| Compound | Case | Functional | Sr–As distance for the 3 nearest As atoms among the neighbors of Sr and of its initial site [angstrom] | Sr–As distance (4th nearest As among the neighbors of Sr and of its original site) [angstrom] |
|---|---|---|---|---|
| gallium monoarsenide | substitutional Sr on the Ga site (Sr_Ga), net charge -1, off-centre Sr in the optimised geometry | r2SCAN | 2.89 | 2.92 |